First-principles data

At the PBEsol level, Zr on B's site in cubic BAs in F-43m (charge +1, Zr relaxed off the site) (remark: from a small supercell, whose images affect the defect strongly) shows a length of each of the 3 shortest Zr–As contacts, counting neighbors of Zr and of its unrelaxed position of 2.43 Å, a Zr–As stretching force constant for the 3 nearest As atoms among the neighbors of Zr and of its initial site of 15.1 eV/Å², a length of each of the 3 shortest Zr–B contacts, counting neighbors of Zr and of its unrelaxed position of 2.63 Å, a Zr–B stretching force constant for the 3 nearest B atoms among the neighbors of Zr and of its initial site of 2.1 eV/Å², a Zr–As distance (4th nearest As among the neighbors of Zr and of its original site) of 2.90 Å and a Zr–As stretching force constant for the 4th nearest As among the neighbors of Zr and of its initial site of 2.4 eV/Å².